Computed values

Task: estimate the r²SCAN+SOC result for the (11-20) facet of rhombohedral Zn3Hg2SeTe4 [R3m, no. 160] (8.7-Å-thick slab) (remark: doubtful: it includes the strain energy of another functional's geometry).
Answer: γ_surf 0.23 J/m2

Task: estimate the r²SCAN+rVV10 result for the (100) facet of tetragonal ZnNiRhHf [I-4m2, no. 119] (6.0-Å-thick slab).
Answer: γ_surf 2.38 J/m2

Q: What does DFT-PBEsol give for the (001) facet of monoclinic V2Nb2C3 [C2/m, no. 12] (5.0-Å-thick slab)?
A: The γ_surf is 2.55 J/m2.

Task: estimate the DFT-PBEsol result for the (10-10) facet of hexagonal Ga3Co2RhZr3 [P-62m, no. 189] (6.0-Å-thick slab).
Answer: γ_surf 2.35 J/m2